Calculated properties

optB86b-vdW run on xenon (P6₃/mmc, hexagonal) finished: hole mass (harmonic mean over directions) = 2.192 m_e
r2SCAN run on Ga₂STe (R3m, rhombohedral) (remark: doubtful) finished: hole mass (harmonic mean over directions) = 0.498 m_e